Simulation summary

Within r²SCAN+rVV10 with HSE06 band edges, Os(0001) on AlN(112̄0) is found to have an n-SBH of 3.00 eV. Within r2SCAN, Si impurity on the Ga site at the Pd(001)/GaAs(001) interface (1.56×10¹⁴ per cm²) (remark: a lone dopant may differ; an idealized interface; this method failed its lab check on Si and Ge) is found to have an n-type SBH of 0.46 eV and a Schottky barrier height to p-type material, φ_Bp of 0.50 eV. Within r²SCAN+rVV10 with HSE06 band edges, Ta₂O₅(111) covered by Nb₂Se₃(101̄) (remark: this method failed a lab check: a barrier's change between two metals on one substrate) is found to have an n-SBH of 1.41 eV and a p-SBH of 3.28 eV. Within r²SCAN+rVV10 with HSE06 band edges, 1L MoS₂ in contact with Ni(100) (remark: this method failed a lab check: a barrier's change between two contacts, against spectra) is found to have an n-SBH of 0.806 eV and a p-SBH of 1.271 eV. Within r²SCAN with HSE06 band edges, a Ti₅Sn₃ contact to AlGaN₂(0001) (remark: this method failed its lab check) is found to have an n-SBH of 1.26 eV and a p-SBH of 2.92 eV. Within r²SCAN+rVV10 with HSE06 band edges, AlF₃(0001) covered by Ta₃AlC₂(0001) (remark: this method failed a lab check: a barrier's change between two metals on one substrate) is found to have an n-SBH of 2.47 eV and a p-SBH of 8.27 eV. cubic GaN(110) covered by Co₂FeAl(110) was studied in r²SCAN+rVV10 with HSE06 band edges (remark: this method failed a lab check: a barrier's change between two metals on one substrate), where its n-SBH equals 0.94 eV and its p-SBH equals 2.06 eV. P63/mmc Tb(0001) on P42/mnm MgF2(100) was studied in r²SCAN+rVV10 with HSE06 band edges (remark: this method failed a lab check: a barrier's change between two metals on one substrate; 4f levels left out), where its n-SBH equals 1.97 eV and its p-SBH equals 7.66 eV. In₂Ti₂O₇ on Ge₇Sn was studied in r²SCAN with hybrid band edges (remark: a learned potential made the glass; this method failed its lab check), where its conduction band discontinuity (In₂Ti₂O₇ minus Ge₇Sn) equals 0.97 eV and its valence band discontinuity (barrier for holes from Ge₇Sn into In₂Ti₂O₇) equals 3.413 eV. Within r²SCAN with HSE06 band edges, an Er₃Si₅ contact to Si(111), with segregated W (remark: this method failed its lab check; 4f levels left out) is found to have an n-SBH of 0.36 eV and a p-SBH of 0.76 eV. Within r²SCAN+rVV10 with HSE06 band edges, AlF₃(011̄2) covered by AuZn(100) (remark: this method failed a lab check: a barrier's change between two metals on one substrate) is found to have an n-SBH of 3.00 eV and a p-SBH of 7.75 eV. Within r²SCAN+rVV10 with HSE06 band edges, CuZn(110) on Ca-terminated CaSnO₃(010) is found to have an n-SBH of 0.92 eV. Within r²SCAN with HSE06 band edges, an AuGa contact to 4H-SiC(0001̄) (remark: this method failed its lab check) is found to have an n-SBH of 2.19 eV and a p-SBH of 0.95 eV. a NbPt₂ contact to c-BN(001) was studied in r²SCAN with HSE06 band edges (remark: this method failed its lab check), where its n-SBH equals 3.41 eV and its p-SBH equals 2.37 eV. Tl(0001) on diamond-structured C(001) was studied in r²SCAN+rVV10 with HSE06 band edges, where its n-SBH equals 4.26 eV. Within r²SCAN+rVV10 with HSE06 band edges, hexagonal CdS(0001)A covered by YbPd(111) (remark: this method failed a lab check: a barrier's change between two metals on one substrate) is found to have an n-SBH of -0.07 eV and a p-SBH of 2.26 eV. Within r²SCAN with HSE06 band edges, NbS on Ge(110) (remark: this method failed its lab check) is found to have an n-SBH of 0.56 eV and a p-SBH of 0.09 eV. Ce(111) on YF₃(111) was studied in r²SCAN+rVV10 with HSE06 band edges, where its n-SBH equals 2.83 eV. Mo on AlGaN2(10-10) was studied in r²SCAN with HSE06 band edges (remark: this method failed its lab check), where its n-SBH equals 1.84 eV and its p-SBH equals 2.35 eV. a Nb₄N₅ contact to GaN(0001) was studied in r²SCAN with HSE06 band edges (remark: this method failed its lab check), where its n-SBH equals 0.79 eV and its p-SBH equals 2.37 eV. Within r²SCAN+rVV10 with HSE06 band edges, 1L MoSi₂N₄ in contact with TiTe₂ (remark: this method failed a lab check: a barrier's change between two contacts, against spectra) is found to have an n-SBH of 1.367 eV and a p-SBH of 1.01 eV. Within r²SCAN with HSE06 band edges, WP2 on c-BN(001) (remark: this method failed its lab check) is found to have an n-SBH of 3.62 eV and a p-SBH of 2.16 eV. an Os contact to InAlP₂(001) was studied in r²SCAN with HSE06 band edges (remark: this method failed a lab check: a barrier's change between two contacts on one III–V crystal; this method failed a lab check: a barrier's change between two nitrides or other such compounds on Si or Ge), where its n-SBH equals 1.07 eV and its p-SBH equals 1.16 eV. Within r²SCAN with HSE06 band edges, a NiAs₂ contact to ZnO(0001) (remark: this method failed its lab check) is found to have an n-SBH of -0.09 eV and a p-SBH of 2.59 eV. Within r2SCAN, Se in place of Si at the interface of Al(001) on Si(001) (1.69×10¹⁴ per cm²) (remark: an idealized interface; this method failed its lab check) is found to have an n-type SBH of 0.27 eV and a Schottky barrier height to p-type material, φ_Bp of 0.51 eV. Lu₂O₃(100) covered by HfN(100) was studied in r²SCAN+rVV10 with HSE06 band edges (remark: this method failed a lab check: a barrier's change between two metals on one substrate), where its n-SBH equals 0.87 eV and its p-SBH equals 4.85 eV. Within r²SCAN+rVV10 with HSE06 band edges, Pd(111) on B2O3(01−11) (trigonal boria structure) is found to have an n-SBH of 3.59 eV. Within r²SCAN with HSE06 band edges, a Rh₂Sn contact to ZnO(0001̄) (remark: this method failed its lab check) is found to have an n-SBH of 0.43 eV and a p-SBH of 2.07 eV. Within r²SCAN+rVV10 with HSE06 band edges, P63/mmc Zr(0001) on Cmcm InVO4(010) (remark: this method failed a lab check: a barrier's change between two metals on one substrate) is found to have an n-SBH of 1.28 eV and a p-SBH of 3.37 eV. YSe on GaAs(110) was studied in r²SCAN with HSE06 band edges (remark: this method failed its lab check), where its n-SBH equals 0.86 eV and its p-SBH equals 0.37 eV. Within HSE06, F interstitial at the interface between TiC(111) and 4H-SiC(0001) (3.05×10¹⁴ per cm²) (remark: the cell has a built-in field; a lone dopant may differ; an idealized interface; the same calculation in r2SCAN failed its lab check on Si and Ge) is found to have an n-type SBH of 0.86 eV and a Schottky barrier height to p-type material, φ_Bp of 2.28 eV. a Pd₃Pb contact to β-Ga₂O₃(001) was studied in r²SCAN with HSE06 band edges (remark: this method failed its lab check), where its n-SBH equals 1.05 eV and its p-SBH equals 3.14 eV.